## cubic CaGeF6 [Fm-3m]
DFT (r2SCAN) results
remark: doubtful
orientationally averaged effective hole mass (harmonic average): 4.613 m0